Calculated properties

crystal; symmetry; functional; harmonic heat capacity per volume at 298 K by PBEsol [MJ/(m³·K)]
TaHoB₄; P6/mmm, hexagonal; derived from VASP (r2SCAN) and from harmonic phonons (PBEsol); 2.64
AlB2-type HoB₂; -; derived from VASP (r2SCAN) and from harmonic phonons (PBEsol); 2.50
θ-TaN; P-6m2; derived from our DFT code (r2SCAN) and from harmonic phonons (PBEsol); 2.85
Be₂TaB₂; I4/mmm, tetragonal; derived from VASP (r2SCAN) and from harmonic phonons (PBEsol); 3.09
CoNi₂Li₂O₅; C2/m, monoclinic; derived from our DFT code (r2SCAN+U) and from harmonic phonons (PBEsol); 3.89
HoZrN2; R-3m; derived from VASP (r2SCAN) and from harmonic phonons (PBEsol); 2.57